DFT results

[vdW-DF2] zinc germanium dinitride in R3m, (11-20) face, 9.7 Å film: ionisation energy = 5.7 eV
[PBE] BaMg₂Sb₂ in P-3m1, (10-11) face, 7.4 Å film: ionisation energy = 4.5 eV
[r2SCAN+rVV10] Mg₂BeCd₂Te₅ in R3m, (11-20) face, 4.5 Å film: ionisation energy = 6.0 eV
[PBEsol] cubic aluminum monophosphide, (110) face, 15.5 Å film: ionisation energy = 5.7 eV
[r2SCAN] TiGe₂O₆ in C2, (001) face, 11.6 Å film (remark: doubtful: the cells may differ in a second way, such as a distortion that only some of them made, so their differences needn't come from the stated change): ionisation energy = 8.7 eV
[PBE] TaSeSI₂, 2D sheet: ionisation energy = 5.0 eV
[PBE] ordered AlP₀.₅Sb₀.₅ in R3m, (11-20) face, 18.5 Å film: ionisation energy = 4.5 eV
[PBEsol] scandium(III) oxide in R-3c, (0001) face, 9.4 Å film: ionisation energy = 8.1 eV
[LDA] ordered In₀.₂Ga₀.₈P in Cm, (010) face, 7.8 Å film: ionisation energy = 5.5 eV
[PBEsol] indium monoantimonide, (110) face, 11.6 Å film: ionisation energy = 4.5 eV; vs experiment: ionisation energy 4.77 eV (single crystal, (110) face, 300 K, p-type, 5e14 cm-3, photoelectric emission)
[HSE03] BiSbSTe2 in R3m, sheet, 1 layer (remark: doubtful): ionisation energy = 6.4 eV
[rev-vdW-DF2] beta-trisilicon tetranitride, (0001) face, 4.4 Å film: ionisation energy = 6.0 eV